Calculations on the reaction Mo(acac)3* + H* → Mo(acac)2* + Hacac* on Mo(110) (Hacac: acetylacetone (enol), acac: acetylacetonate) with r2SCAN+rVV10//rev-vdW-DF2 (remark: this method puts whole depositions too far uphill) yield a reaction energy (each species adsorbed separately) of 0.25 eV.